At the r2SCAN on r2SCAN+rVV10 geometries level, a free-standing (001) slab of tetragonal (P42/nmc) HfO₂ with 6 cation layers (H₂O adsorbed on both surfaces at 2 per 25 Å² each, indexed to lattice parameters 3.6, 3.6 and 5.2 Å) (remark: not checked against measurements; the film left that phase as it relaxed, and what it became depends on the search; sensitive to the arrangement of H) shows an absolute value of the vacuum-level discontinuity across the film of 0.00 eV.

According to PBEsol on r2SCAN+rVV10 geometries, a free-standing (001) film of 6 cation layers cut from antipolar orthorhombic (Pbca) Hf0.5Zr0.5O2 (indexed on a 10.0 × 5.2 × 5.1 Å cell, Hf and Zr in alternate planes, with 2 HF taken up on each face per 53 Å² cell) (remark: not checked against measurements; sensitive to the arrangement of H) has an absolute value of the vacuum-level discontinuity across the film of 0.00 eV.